Computed values

Task: estimate the HISS result for an N vacancy with added 2 H near the interface of Al2O3 on GaN(0001) (1.5 Å into the GaN from interface 1, the Ga face, (0001), of GaN against Al2O3) (remark: one site in one model; the defect moves or rebonds away from this site; includes a wider rearrangement of the stack; the passivant doesn't stay bonded at the defect; its depth differs with its charge; not checked against measurements).
Answer: energy released on binding 2 free H atoms at constant charge +3 3.65 eV, dissociation energy into 2 free H atoms, Fermi level at the VBM of GaN 7.46 eV and binding energy vs. 2 free H atoms (bound if > 0), Fermi energy at the centre of the GaN gap 3.65 eV

Task: estimate the DFT-r2SCAN result for defect complex V_O + 2 H near the heterointerface of an amorphous Al2O3 film on amorphous SiO2 (in the amorphous SiO2, 0.5 Å away from interface 1) (remark: one site in one model; a lower state of another sort isn't counted; the passivant doesn't stay bonded at the defect; includes a wider rearrangement of the stack; an unsure charge correction; not checked against measurements).
Answer: E_b relative to 2 free H atoms (positive if bound), E_F at the VBM of a-Al2O3 8.20 eV

Q: What does HISS give for defect complex V_O + 2 H near the heterointerface of an amorphous La2O3 film on amorphous SiO2 (in the amorphous La2O3, 0.5 Å away from interface 1) (remark: one site in one model; a nearby site is lower; a lower state of another sort isn't counted; includes a wider rearrangement of the stack; a lower structure may be missing; not checked against measurements)?
A: The energy released on binding 2 free H atoms at constant charge +2 is 6.18 eV.

Task: estimate the DFT-HSE06 result for a normal C–C bond plus 2 extra H atoms near the interface of SiO2 with the polar faces of 4H-SiC (model 4) (at a depth of 1.1 Å in 4H-SiC, measured from interface 1 between its Si face (0001) and SiO2) (remark: one site in one model; the passivant doesn't stay bonded at the defect; its depth differs with its charge; not checked against measurements).
Answer: binding energy (positive if bound) relative to 2 free H atoms (Fermi level at the VBM of 4H-SiC) 5.67 eV

Task: estimate the HISS result for an O vacancy with added 2 H near the interface of amorphous HfO2 on amorphous SiO2 (0.8 Å into the amorphous SiO2 from interface 1) (remark: one site in one model; not checked against measurements).
Answer: energy released on binding 2 free H atoms at constant charge +1 3.89 eV, energy released on binding 2 free H atoms at constant charge 0 4.11 eV, total detachment energy of 2 H to free atoms, Fermi level at midgap of amorphous HfO2 4.90 eV and total binding energy with respect to 2 isolated H atoms (positive = stable), Fermi level at the a-HfO2 conduction band edge 4.11 eV

Task: estimate the DFT-r2SCAN result for an O vacancy with added 2 H near the interface of amorphous Al2O3 on ZnO(11-20) (in the amorphous Al2O3, 0.5 Å away from interface 1) (remark: one site in one model; a lower structure may be missing; not checked against measurements).
Answer: energy released on binding 2 free H atoms at constant charge +2 5.38 eV, binding energy vs. 2 free H atoms (bound if > 0), Fermi energy at the centre of the ZnO gap 5.38 eV and energy to remove 2 H atoms to the free-atom limit, Fermi level at the bottom of the ZnO conduction band 5.38 eV